{"compound": "intermetallic LaPd5Al2", "space_group": "I4/mmm, No. 139", "method": "r²SCAN", "formation energy [eV/atom]": -0.90}
{"compound": "scandium oxyhydroxide", "space_group": "R3m, No. 160", "method": "r²SCAN+rVV10", "formation energy [eV/atom]": -2.83, "observed": "ScO(OH) (orthorhombic): formation enthalpy = -1093.3 kJ/mol (298 K)"}
{"compound": "NaAgTe", "space_group": "Pnma", "method": "r²SCAN+rVV10", "formation energy [eV/atom]": -0.64}
{"compound": "intermetallic Ti2Pd3", "space_group": "Cmcm, No. 63", "method": "r²SCAN", "formation energy [eV/atom]": -0.62}
{"compound": "RbAsH2", "space_group": "Pc, No. 7", "method": "r²SCAN", "formation energy [eV/atom]": -0.30}
{"compound": "magnesium ruthenium silicide MgRuSi", "space_group": "I4mm, No. 107", "method": "r²SCAN", "formation energy [eV/atom]": -0.47}
{"compound": "sulvanite Cu3NbTe4", "space_group": "P-43m", "method": "r²SCAN", "formation energy [eV/atom]": -0.36}
{"compound": "Sr2YSbO6", "space_group": "Fm-3m, No. 225", "method": "r²SCAN", "formation energy [eV/atom]": -2.90}
{"compound": "nickel lead nitride Ni3PbN", "space_group": "Pm-3m, No. 221", "method": "r²SCAN", "formation energy [eV/atom]": 0.13}
{"compound": "W2C", "space_group": "P-31m", "method": "r²SCAN", "formation energy [eV/atom]": 0.01, "observed": "W2C (phase not stated): formation enthalpy = -26.359 kJ/mol (298 K)"}
{"compound": "rubidium tungsten oxide RbWO3", "space_group": "Pm-3m, No. 221", "method": "r²SCAN", "formation energy [eV/atom]": -2.22}
{"compound": "strontium indium phosphide Sr3In2P4", "space_group": "Pnnm, No. 58", "method": "r²SCAN", "formation energy [eV/atom]": -1.02}
{"compound": "lithium calcium copper nitride LiCaCu2N2", "space_group": "P-4m2, No. 115", "method": "r²SCAN", "formation energy [eV/atom]": -0.34}
{"compound": "platinum digermanide", "space_group": "Pnnm, No. 58", "method": "r²SCAN", "formation energy [eV/atom]": -0.32}
{"compound": "LiBaCl3", "space_group": "I4/mcm", "method": "r²SCAN", "formation energy [eV/atom]": -2.56}
{"compound": "Ni3ZnN", "space_group": "Cmcm", "method": "r²SCAN", "formation energy [eV/atom]": -0.08}
{"compound": "antimony(III) oxyfluoride", "space_group": "Pnma, No. 62", "method": "r²SCAN", "formation energy [eV/atom]": -1.89}
{"compound": "perovskite ErScO3", "method": "r²SCAN", "formation energy [eV/atom]": -3.89}
{"compound": "cesium calcium lanthanum telluride CsCaLaTe3", "space_group": "Cmcm, No. 63", "method": "r²SCAN", "formation energy [eV/atom]": -1.67}
{"compound": "polonium dioxide", "space_group": "Fm-3m, No. 225", "method": "r²SCAN", "formation energy [eV/atom]": -1.02, "observed": "formation enthalpy = -60 kcal/mol (298 K)"}
{"compound": "Li2HgOF2", "space_group": "Cmc21, No. 36", "method": "r²SCAN", "formation energy [eV/atom]": -2.13}
{"compound": "zinc metaborate", "space_group": "Ibam, No. 72", "method": "r²SCAN+rVV10", "formation energy [eV/atom]": -2.29}
{"compound": "Cr3C2", "space_group": "Cmcm", "method": "GGA-PBEsol", "formation energy [eV/atom]": -0.17, "observed": "Cr3C2 (Pnma): formation enthalpy = -21.008 kcal/mol, or -0.1822 eV/atom (298 K)"}
{"compound": "intermetallic Ca3NiPd", "space_group": "C2/m, No. 12", "method": "r²SCAN", "formation energy [eV/atom]": -0.33}